DFT results

monoclinic Ca3Cd2P4 (C2/m, No. 12) was studied in DFT-PBEsol, where its lowest Γ-point phonon frequency excluding acoustic modes (imaginary reported as negative) equals 80.01 cm⁻¹.